First-principles data

According to DD-PBE0 on HSE06 geometries, a Mg substitutional in c-silicon (charge -1, spin 1/2, about C3v symmetry, nucleus: Si with 4 Si at 2.35 to 2.36 Å, 5.77 Å from the atom with the most spin, mean of 3 alike) has a Voronoi spin population of the atom of 0.015 electrons.